## Co5Al (Cmmm)
r²SCAN results
plasma energy: 5.70 eV
Fermi-surface rms average of v<sub>F</sub>: 4.88 ×10⁵ m/s
interconnect figure of merit ρλ: 9.17 ×10⁻¹⁶ Ω m²
smallest principal plasma frequency: 5.25 eV
maximum plasma frequency: 6.28 eV
figure of merit ρλ along the optimal transport axis: 7.58 ×10⁻¹⁶ Ω m²

## Pd<sub>2</sub>HfIn (No. 123)
r²SCAN results
plasma energy: 4.11 eV
Fermi-surface rms average of v<sub>F</sub>: 4.88 ×10⁵ m/s
interconnect figure of merit ρλ: 16.4 ×10⁻¹⁶ Ω m²
smallest principal plasma frequency: 2.87 eV
maximum plasma frequency: 4.61 eV
figure of merit ρλ along the optimal transport axis: 14.2 ×10⁻¹⁶ Ω m²

## CaCrNb<sub>2</sub>N<sub>4</sub> (No. 63)
r²SCAN results
plasma energy: 2.78 eV
Fermi-surface rms average of v<sub>F</sub>: 3.57 ×10⁵ m/s
interconnect figure of merit ρλ: 25.1 ×10⁻¹⁶ Ω m²
smallest principal plasma frequency: 0.92 eV
maximum plasma frequency: 3.86 eV
figure of merit ρλ along the optimal transport axis: 14.0 ×10⁻¹⁶ Ω m²

## Sc<sub>4</sub>Mg (No. 87)
r²SCAN results
plasma energy: 2.59 eV
Fermi-surface rms average of v<sub>F</sub>: 2.73 ×10⁵ m/s
interconnect figure of merit ρλ: 21.4 ×10⁻¹⁶ Ω m²
smallest principal plasma frequency: 2.45 eV
maximum plasma frequency: 2.85 eV
figure of merit ρλ along the optimal transport axis: 18.3 ×10⁻¹⁶ Ω m²

## TiTaPd<sub>6</sub> (No. 123)
r²SCAN results
plasma energy: 2.31 eV
Fermi-surface rms average of v<sub>F</sub>: 1.99 ×10⁵ m/s
interconnect figure of merit ρλ: 21.3 ×10⁻¹⁶ Ω m²
smallest principal plasma frequency: 2.05 eV
maximum plasma frequency: 2.74 eV
figure of merit ρλ along the optimal transport axis: 14.2 ×10⁻¹⁶ Ω m²

## La<sub>2</sub>Au<sub>4</sub>AlSi<sub>3</sub> (No. 115)
r²SCAN results
plasma energy: 4.55 eV
Fermi-surface rms average of v<sub>F</sub>: 7.15 ×10⁵ m/s
interconnect figure of merit ρλ: 17.7 ×10⁻¹⁶ Ω m²
smallest principal plasma frequency: 3.49 eV
maximum plasma frequency: 4.99 eV
figure of merit ρλ along the optimal transport axis: 14.7 ×10⁻¹⁶ Ω m²

## Ca<sub>4</sub>Ga<sub>2</sub>Si<sub>5</sub> (No. 10)
r²SCAN results
plasma energy: 3.50 eV
Fermi-surface rms average of v<sub>F</sub>: 6.42 ×10⁵ m/s
interconnect figure of merit ρλ: 27.0 ×10⁻¹⁶ Ω m²
smallest principal plasma frequency: 3.26 eV
maximum plasma frequency: 3.90 eV
figure of merit ρλ along the optimal transport axis: 23.7 ×10⁻¹⁶ Ω m²

## TiAuGaAl (No. 47)
r²SCAN results
plasma energy: 4.79 eV
Fermi-surface rms average of v<sub>F</sub>: 5.32 ×10⁵ m/s
interconnect figure of merit ρλ: 12.3 ×10⁻¹⁶ Ω m²
smallest principal plasma frequency: 4.63 eV
maximum plasma frequency: 5.08 eV
figure of merit ρλ along the optimal transport axis: 10.7 ×10⁻¹⁶ Ω m²

## V5Cr4Pd (P4/mmm)
r²SCAN results
plasma energy: 3.84 eV
Fermi-surface rms average of v<sub>F</sub>: 2.94 ×10⁵ m/s
interconnect figure of merit ρλ: 11.2 ×10⁻¹⁶ Ω m²
smallest principal plasma frequency: 2.71 eV
maximum plasma frequency: 4.30 eV
figure of merit ρλ along the optimal transport axis: 9.00 ×10⁻¹⁶ Ω m²

## Ca<sub>3</sub>Pt<sub>4</sub>Ge<sub>4</sub> (No. 71)
r²SCAN results
plasma energy: 4.04 eV
Fermi-surface rms average of v<sub>F</sub>: 5.63 ×10⁵ m/s
interconnect figure of merit ρλ: 17.7 ×10⁻¹⁶ Ω m²
smallest principal plasma frequency: 2.63 eV
maximum plasma frequency: 4.73 eV
figure of merit ρλ along the optimal transport axis: 13.2 ×10⁻¹⁶ Ω m²

## Ti<sub>5</sub>Ge<sub>4</sub> (No. 92)
r²SCAN results
plasma energy: 1.92 eV
Fermi-surface rms average of v<sub>F</sub>: 1.84 ×10⁵ m/s
interconnect figure of merit ρλ: 26.8 ×10⁻¹⁶ Ω m²
smallest principal plasma frequency: 1.37 eV
maximum plasma frequency: 2.15 eV
figure of merit ρλ along the optimal transport axis: 22.3 ×10⁻¹⁶ Ω m²

## BaFeN2 (C2/c)
r²SCAN results
plasma energy: 0.89 eV
Fermi-surface rms average of v<sub>F</sub>: 1.39 ×10⁵ m/s
interconnect figure of merit ρλ: 105 ×10⁻¹⁶ Ω m²
smallest principal plasma frequency: 0.35 eV
maximum plasma frequency: 1.33 eV
figure of merit ρλ along the optimal transport axis: 49.9 ×10⁻¹⁶ Ω m²

## RbKHgZnAs2 (P3m1)
r2SCAN+rVV10 results
plasma energy: 0.54 eV
Fermi-surface rms average of v<sub>F</sub>: 3.66 ×10⁵ m/s
interconnect figure of merit ρλ: 752 ×10⁻¹⁶ Ω m²
smallest principal plasma frequency: 0.07 eV
maximum plasma frequency: 0.67 eV
figure of merit ρλ along the optimal transport axis: 506 ×10⁻¹⁶ Ω m²

## Ca<sub>12</sub>Bi<sub>4</sub>N<sub>3</sub>S (No. 229)
r2SCAN+rVV10 results
plasma energy: 2.13 eV
Fermi-surface rms average of v<sub>F</sub>: 5.26 ×10⁵ m/s
interconnect figure of merit ρλ: 57.8 ×10⁻¹⁶ Ω m²

## HfNi<sub>15</sub>Sn<sub>4</sub> (No. 123)
r²SCAN results
plasma energy: 1.89 eV
Fermi-surface rms average of v<sub>F</sub>: 1.90 ×10⁵ m/s
interconnect figure of merit ρλ: 31.4 ×10⁻¹⁶ Ω m²
smallest principal plasma frequency: 1.50 eV
maximum plasma frequency: 2.05 eV
figure of merit ρλ along the optimal transport axis: 27.7 ×10⁻¹⁶ Ω m²

## CaMg<sub>2</sub>Cu (No. 129)
r²SCAN results
plasma energy: 5.59 eV
Fermi-surface rms average of v<sub>F</sub>: 7.22 ×10⁵ m/s
interconnect figure of merit ρλ: 12.1 ×10⁻¹⁶ Ω m²
smallest principal plasma frequency: 5.58 eV
maximum plasma frequency: 5.60 eV
figure of merit ρλ along the optimal transport axis: 11.9 ×10⁻¹⁶ Ω m²